Computed values

## methylated a-SiO₂ representing SiOCH, with surface densities of 2.8 nm⁻² for Si-CH₃ and 1.4 nm⁻² for OH, reaction O-[C3H9Si]* + Ta(NtBu)(NMe2)3 → O-Ta(NtBu)(NMe2)2* + [C3H9Si]NMe2 (Ta(NtBu)(NMe2)3 = (tert-butylimido)tris(dimethylamido)tantalum) at a full inhibitor layer of (dimethylamino)trimethylsilane (bound by SiMe3(NMe2) + H* → SiC3H9* + C2H7N; 0.7 per nm²), 1.45 nm² slab cell, gas phase at 10 Pa
transition-state theory on optB88-vdW//r2SCAN+rVV10 results
remark: not checked against measurements; from a constrained structure, not a true saddle; one patch of a glass that a learned potential made; the slab may have a lower form; with estimated vibrations
log10(net TOF / s⁻¹) at 150 °C, without competing reactions: -12.3
log10(net TOF / s⁻¹) at 250 °C, without competing reactions: -10.6
log10(net TOF / s⁻¹) at 350 °C, without competing reactions: -9.4